| compound | case | functional | result |
|---|---|---|---|
| reaction Ir(cod)* + O* → Ir(cyclo[CCH2CH2CHCHCH2CH2CH])* + OH* on Ir(111) | cod: 1,5-cyclooctadiene | rev-vdW-DF2 | transition-state C–H bond length for the bond being broken 1.53 Å; transition-state H–O distance for the bond being formed 1.09 Å; magnitude of the TS imaginary frequency with the slab atoms held fixed 477 cm⁻¹; Bader charge on the adsorbate in the transition state (net) -0.13 e; ZPE correction to E_a,fwd -0.16 eV |
| the reaction cyclo[CH2CH2CHCHCH]* → CpH* + H* on Ru(10-15) | - | rev-vdW-DF2 | transition-state C–H bond length for the bond being broken 1.53 Å; magnitude of the TS imaginary frequency with the slab atoms held fixed 837 cm⁻¹; Bader charge on the adsorbate in the transition state (net) -0.24 e; ZPE correction to E_a,fwd -0.13 eV |